DFT results

According to HSE06, the (100) Be2SnSiP4 surface [I-4] (d_slab = 13.1 Å) has a theoretical energy gap of 0.24 eV.

At the r2SCAN level, a titanium substitutional on niobium (Ti(Nb)) in LiNbTe2 [P6_3/mmc] (1 out of 8) (remark: doubtful) shows a net spin magnetization integrated over the cell of 0.224 Bohr magnetons and a maximum local spin moment of 0.130 Bohr magnetons.

At the HSE06 level, a neutral Ge-on-Si antisite in HfGe3Si2N8 [C2/m] (28-atom cell) shows a theoretical largest E_g near the Fermi energy of 2.541 eV and a theoretical E_gap (HOMO-LUMO) of 2.541 eV.

According to LDA, the (110) TiTaIr2 surface [P4/mmm] (d_slab = 6.1 Å) has a work function φ of 4.78 eV.

At the r2SCAN level, the (010) surface of Ca2ZrSnS6 [P21/c] (14.0 Å film) shows a theoretical minimum direct band gap of 1.230 eV.

According to HSE06, Ga substituting for B in In2AlBSb4 [Pmm2] (1 in 4) has a theoretical largest E_g near the Fermi energy of 0.508 eV and a theoretical E_gap (HOMO-LUMO) of 0.508 eV.

At the LDA level, NbMoSe4 [C2/m] (remark: doubtful: it includes the strain energy of another functional's geometry) shows an E_f of -0.78 eV/atom.

At the PBEsol level, Hg2Zn6Se5STe2 [P1] (close pair) (remark: doubtful: the reference from which the result counts may be unsound) shows a pair binding energy (negative = bound) of -0.084 eV.